Ba3HfTi2O9 (Cm), neutral Ba vacancy (site 1 of 3), 30-atom cell, from the pure elements by SevenNet-0 (machine-learned potential) => ΔE_f 8.11 eV
LiBSiO₄ (I-4, tetragonal), neutral native O interstitial (Oᵢ), 35-atom supercell, elemental reference states by TPSS (remark: doubtful: it includes the strain energy of another functional's geometry) => ΔE_f 2.34 eV